Calculated properties

SrCa₅Pt₃Li₃ (space group Cm) | TM (remark: doubtful: the average over energy may be far from the value at the Fermi level itself, and can even change the other way) | DOS near EF (about ±0.4 eV) 0.547 states/eV per atom
DySH (space group P6̄m2) | PBEsol | net spin moment 1.7 μB per atom